DFT results

According to hybrid DFT (HSE06), MnZnS₂ (P4̄m2, No. 115) has a magnetic moment per atom of 0.00 μB/atom.

At the AM05 level, Pd₂AuSn₂ (P3̄m1, No. 164) shows a ΔEf of -0.41 eV per atom.

At the optB86b-vdW level, Pt₂RhAl (P4/mmm, No. 123) shows an electronic density of states near the Fermi level (within about 0.2 eV) of 0.689 states/eV per atom and an average Fermi velocity of 4.836 10⁵ m/s.

According to DFT-PBEsol, Ca₂Al₂S₅ (Ima2, No. 46) has a CBM effective mass of 0.46 mₑ.

At the DFT-PBEsol level, Cs₂SnH₆ (P3̄m1, No. 164) shows a lowest optical phonon frequency at Γ (imaginary shown as negative) of 58.69 cm⁻¹.

According to PBE0, Cs₂SiCl₅Br (I4mm, No. 107) (on the lattice of Cs2GeCl5Br) has a calculated Eg of 4.88 eV.

At the MACE-MPA-0 (machine-learned potential) level, Cr2WNi9 (P-3m1) shows an atomic volume of 11.6 Å³/atom.

At the SCAN level, SrAu2In (R-3m) shows a ΔEf of -0.73 eV per atom.